[r²SCAN+rVV10] Pnma GdAlO3(100) on P42/nmc ZrO2(100): work of separation = 2.20 J/m², shortest distance across = 2.14 Å, interface dipole = -0.22 eV
[r²SCAN+rVV10] P-3m1 CaZn2P2(0001) on P-3m1 TiS2(0001): work of separation = 0.56 J/m², shortest distance across = 2.64 Å, interface dipole = -1.35 eV
[r²SCAN+rVV10] Ir(111) on ZnWO4(010) (wolframite structure) (remark: this method failed a lab check: a work of adhesion's change between two substrates): work of separation = 1.04 J/m², work of adhesion (at most twice the metal's surface energy) = 1.04 J/m², contact angle = 130 degrees
[r²SCAN+rVV10] orthorhombic gold(III) oxide (010) deposited on rhombohedral CaSnF6(01-12): work of separation = 0.79 J/m², shortest distance across = 2.06 Å, interface dipole = -0.67 eV
[r²SCAN+rVV10] hexagonal YCu5(10-10) deposited on orthorhombic copper germanide (001): work of separation = 2.93 J/m², shortest distance across = 2.40 Å, contact potential = -1.28 eV
[r²SCAN+rVV10] orthorhombic YCuS2(100) deposited on post-perovskite CaPtO3(011): work of separation = 1.53 J/m², shortest distance across = 1.69 Å, interface dipole = 0.23 eV
[r²SCAN+rVV10] P-3m1 HfS2(0001) on Cmcm MgTi2O5(001): work of separation = 0.29 J/m², shortest distance across = 2.92 Å, interface dipole = 0.00 eV
[r²SCAN+rVV10] tetragonal bismuth oxybromide (001) deposited on rhombohedral strontium cyanamide (11-20): work of separation = 0.25 J/m², shortest distance across = 3.22 Å, interface dipole = 0.23 eV
[r²SCAN+rVV10] Al(111) on ZrSi2(111) (C49 structure): work of separation = 1.93 J/m², work of adhesion (at most twice the metal's surface energy) = 1.93 J/m², contact angle = 29 degrees, spacing = 1.83 Å
[r²SCAN+rVV10] cubic tantalum nitride (100) deposited on hexagonal molybdenum disulfide (0001) (remark: this method failed a lab check: work of separation): work of separation = 0.98 J/m²
[r²SCAN+rVV10] tetragonal ditantalum boride (101) deposited on tetragonal scandium vanadate (101) (remark: this method failed a lab check: work of separation): work of separation = 2.46 J/m²
[r²SCAN+rVV10] orthorhombic SrGd2O4(001) deposited on pyrochlore gadolinium titanate (110): work of separation = 1.29 J/m², shortest distance across = 1.87 Å, interface dipole = -0.43 eV
[r²SCAN+rVV10] tetragonal TiAlN2(001) [rock salt (100)] deposited on antifluorite lithium oxide (111) (remark: this method failed a lab check: work of separation): work of separation = 0.95 J/m²
[r²SCAN+rVV10] cubic beryllium sulfide (100) deposited on cubic strontium sulfide (100): work of separation = 0.89 J/m², shortest distance across = 2.09 Å, interface dipole = 2.01 eV
[r²SCAN+rVV10] bcc tungsten(110) deposited on cubic gallium phosphide (110) (remark: this method failed a lab check: work of separation): work of separation = 3.08 J/m²
[r²SCAN+rVV10] lead(111)–α-MoB-type molybdenum monoboride (110) interface: work of separation = 1.64 J/m², work of adhesion (at most twice the metal's surface energy) = 0.93 J/m², contact angle = 0 degrees, spacing = 2.17 Å